Calculated properties

[r2SCAN ΔSCF on r2SCAN+rVV10 geometries] fluorinated wurtzite ZnO(10-10), with 11.9 F per nm², surface Zn atom (bonded to O and 2 F, and to F of the adsorbate; 0.8 Å below the adsorbate-free surface's top heavy atom) beside reacted F2 (split into 2 × F (on Zn)), coverage 0.75 per nm² (remark: its lab check passed, but had no case like this; the surface is metastable, as it has a lower form; its calibration, in a metal, may not carry over; other products may be lower): core-level Zn 2p3/2 binding energy (from the vacuum level of the adsorbate-free surface, calibrated to one measured line) = 1028.34 eV